First-principles data

Compound, System, Method, Remark, Result
"amorphous mixed oxide of indium, gallium and zinc in the atomic proportions 3:2:1", "In atom (bonded to 6 O; 3.81 Å from the defect) at an O vacancy holding one H (charge -1; as H on metal; the missing O was bonded to 1 In, 1 Ga and 1 Zn; nearest metals Zn at 1.9 Å, Ga at 1.9 Å, In at 2.2 Å, Ga at 3.2 Å and In at 3.7 Å)", HSE06 on r²SCAN geometries, "such values missed their lab check, which had only other elements; a learned potential made the glass; metals trap two of the electrons, and in HSE06 such forms are almost never as stable as charge +1", ¹¹⁵In nuclear quadrupole coupling constant (C_Q) 280 MHz
amorphous In2O3, "In atom (bonded to 5 O; 3.99 Å from the defect) at an O vacancy (charge 0; the missing O was bonded to 4 In; nearest metals In at 2.0 Å, In at 2.2 Å, In at 2.5 Å, In at 2.5 Å and In at 3.4 Å)", r²SCAN, "such values missed their lab check, which had only other elements; a learned potential made the glass; it may ionize in a larger cell", ¹¹⁵In nuclear quadrupole coupling constant (C_Q) -247 MHz; quadrupolar asymmetry 0.75
non-crystalline In-Zn oxide of metal composition In:Zn = 2:1, "In atom (bonded to 5 O at 2.09 to 2.22 Å), defect-free, quenched sample 7", LAK on r²SCAN geometries, "such values missed their lab check, which had only other elements; a learned potential made the glass; the sign means little, as η is near 1", ¹¹⁵In nuclear quadrupole coupling constant (C_Q) 157 MHz
amorphous In-Ga oxide (In:Ga = 2:1), "In atom (bonded to 6 O; 3.91 Å from the defect) at an O vacancy holding two H (charge 0; as two H on metals; the missing O was bonded to 2 In and 1 Ga; nearest metals Ga at 1.9 Å, In at 2.0 Å, In at 2.1 Å, In at 3.4 Å and In at 3.8 Å)", LAK on r²SCAN geometries, "such values missed their lab check, which had only other elements; a learned potential made the glass; the structure isn't a minimum in HSE06; includes a lasting rearrangement of the glass", ¹¹⁵In nuclear quadrupole coupling constant (C_Q) 201 MHz
non-crystalline In-Zn oxide of metal composition In:Zn = 5:1, "In atom (with a share of the trapped electrons; neighbours O at 2.15, 2.31 and 2.47 Å; nearest metal In at 2.91 Å; 2.2 Å from the defect) at an O vacancy holding one H (charge -1; as H on metal; the missing O was bonded to 4 In; nearest metals In at 2.0 Å, In at 2.2 Å, In at 2.3 Å, In at 2.4 Å and Zn at 3.3 Å)", r²SCAN, "such values missed their lab check, which had only other elements; a learned potential made the glass; it may ionize in a larger cell; metals trap two of the electrons, and in HSE06 such forms are almost never as stable as charge +1", ¹¹⁵In nuclear quadrupole coupling constant (C_Q) -347 MHz; quadrupolar asymmetry 0.57